DFT results

1. Sn4CdMgO6 (#6), (001)-plane biaxial strain: -1%: r²SCAN+D3(BJ) longest Mg bond length in the first coordination shell 2.020 angstrom, out-of-plane strain normal to (001) 1.310 %
2. MgBeMn2Te4 (Cm), +1.5% uniaxial strain along [010]: DFT (PBEsol) longest Mg bond length in the first coordination shell 2.796 angstrom, ⟨ε_⊥⟩ -0.493 %
3. MgTi2O4 (Cmcm), -3% biaxial strain in the (001) plane: DFT (r2SCAN) longest Mg bond length in the first coordination shell 2.148 angstrom, out-of-plane strain normal to (001) 2.180 %
4. Sn2MgO3 (#12), (001)-plane biaxial strain: -2%: HSE06+D3 longest Mg bond length in the first coordination shell 2.001 angstrom, out-of-plane strain normal to (001) 0.259 %